- amorphous MoO3 with 4.1 OH per nm² (a model of molybdenum's native oxide) versus amorphous SiO2 with 4.1 OH per nm², initial uptake of dichlorobis(cyclopentadienyl)hafnium with no inhibitor, precursor at 10 Pa: transition-state theory on rev-vdW-DF2//r2SCAN+rVV10 (no better than guessing on published processes) (remark: this method missed its lab check on sticking probabilities; first steps on ideal surfaces, not a film's selectivity; one patch of a glass that a learned potential made; the reference surface relaxed to a lower form; the slab has a lower form; this approach missed its lab check on selectivity; uptake on SiO2 may be too low; uptake on oxidised Mo is rough) log10 of the uptake rate ratio, surface-oxidized Mo versus SiO2, 150 °C 3.9, log10 of the uptake rate ratio, surface-oxidized Mo versus SiO2, 250 °C 4.5, log10 of the uptake rate ratio, surface-oxidized Mo versus SiO2, 350 °C 4.9
- ZrO2 with the monoclinic P21/c structure, Yb acceptors on 18.8% of the cation sublattice, O-site vacancies (4.69%) providing charge compensation, relaxed lattice parameters and positions (zero stress), one Zr26Yb6O61 SQS, no configurational averaging: r2SCAN+rVV10 (remark: the monoclinic phase is strongly distorted) β angle 97.9 degrees, cell volume normalized per cation site 35.52 Å^3
- C2H6* → C2H5* + H* on the Si-terminated NbSi2(10-12) surface: r2SCAN+rVV10//rev-vdW-DF2 (remark: not checked against measurements) surface reaction energy ΔE, each adsorbate in its own cell -0.58 eV
- amorphous In-Ga-Zn-O (In:Ga:Zn = 3:1:2), In atom (bonded to 6 O; 3.23 Å from the defect) at an O vacancy (charge +2; the missing O was bonded to 1 In and 2 Zn; nearest metals Zn at 2.2 Å, In at 2.6 Å, Zn at 2.9 Å, Zn at 3.2 Å and In at 3.2 Å): HSE06 on r2SCAN geometries (remark: such values missed their lab check, which had only other elements; a learned potential made the glass) ¹¹⁵In NQCC (C_Q) 242 MHz
- Si(OSiH3)2F-OSiH3 + NH4⁺/F⁻ (aqueous Si–O cleavage, SiO2 cluster model), microsolvated by 3 additional H2O, c(preassociated etchant) = 1 mol/L, associative path: r2SCAN-D4/SMD//B3LYP-D4 (remark: this method missed its lab check) Gibbs free energy change for forming the third intermediate (adduct) from the isolated reactants at 25 °C 49.8 kJ mol⁻¹, ΔG_IM4 relative to the sum of the isolated reactants (adduct, T = 25 °C) 47.7 kJ mol⁻¹, Gibbs free energy change at 25 °C on going from the separated reactants to transition state 4 (breaking of the Si-O bond) 56.1 kJ mol⁻¹, ΔG(separated reactants → product complex) at 25 °C 14.7 kJ mol⁻¹
- wurtzite aluminium nitride [#186], As_Al center, charge -1, spin 1/2, about Cs symmetry, nucleus: Al with 4 N at 1.82 to 1.91 Å, 3.43 Å from the atom with the most spin: DD-PBE0 on HSE06 geometries (remark: this charge is never the stable one) ²⁷Al CQ -4.54 MHz, Voronoi atomic spin population ρ 0.008 electrons
- gas-phase ligand exchange via proton transfer IrF6 + CH3CH(CH3)OH → Ir(CH3CH(CH3)O)F5 + HF: PBE0-D3(BJ)//ωB97X-D3(BJ) (remark: the same calculation in ωB97M-V missed its lab check on transition metals' reaction enthalpies; strong spin-orbit coupling is left out) enthalpy change of the reaction at 298 K -69.4 kJ mol⁻¹
- alpha-quartz SiO2 [P3221], C on O's site next to P on Si's site, charge +1, spin 1, about C1 symmetry: hybrid DFT (HSE06) (remark: such values missed their lab check; not corrected for spin contamination) spin-spin contribution to the zero-field splitting D 24095 MHz, unsigned ZFS E value (electron spin dipolar term only) 264 MHz
- gas-phase dissociative electron attachment e⁻ + CoCp(PH3) → Co(PH3)⁻ (rearranged) + Cp: PBE0-D3(BJ)//ωB97X-D3(BJ) (remark: not checked against measurements) thermodynamic threshold (T = 0 K) 2.69 eV
- ZrCp(NMe2)3 adsorbed on Si(100)-(2×1), with one NH2 and one H on each dimer, and every NH2 on the same side of the row, molecular adsorption, coverage 0.85 nm⁻²: HSE06-D3//r2SCAN+rVV10 (remark: not checked against measurements) adsorption energy (negative if bound) -0.82 eV
- IGZO [#160], Ga vacancy, orientationally averaged, ordered configuration, 1×10²⁰ cm⁻³ defects in the -3 charge state, without scattering by free carriers: r2SCAN + T-matrix and Boltzmann transport (remark: this method missed its lab check on dopants that give free carriers; the defect's scattering is probably a little low; the real, disordered material conducts heat much less well; a lower structure may have been missed; this charge state may not be the stable one) lattice contribution to thermal conductivity at 300 K including boundary scattering with Lb = 20 nm 4.41 W m⁻¹ K⁻¹, lattice contribution to thermal conductivity at 300 K including boundary scattering with Lb = 100 nm 7.02 W m⁻¹ K⁻¹, lattice contribution to thermal conductivity at 300 K including boundary scattering with Lb = 1000 nm 11.4 W m⁻¹ K⁻¹
- short-circuited Pt/PbTiO3/Pt heterostructure (tetragonal P4mm film, all layers (001)-oriented), 17 cation planes thick, ending in TiO2, fcc Pt strained to fit the film, abrupt single-domain model, with Nb in place of all the outermost cations at its top interface, polarized away from the top interface: PBEsol on r2SCAN+rVV10 geometries (remark: not checked against measurements; a band edge may be pinned at the Fermi level) change in electron barrier height at the top interface relative to the stoichiometric interface -0.36 eV